ordered Sn0.5Ge1.5SiN4 (Pm), neutral nitrogen monovacancy (site 4 of 8), 28 atoms per supercell, pure elements as reference
functional: PBEsol
ΔEf: 3.86 eV